Calculated properties

PET-OMat-S (machine-learned potential) predicts that Mo3InTe3 in P63/m (+0.5% biaxial strain in the (11-20) plane) has an energy relative to the unstrained cell of 0.469 meV/atom and a mean in-plane stress, positive in tension of 0.526 GPa.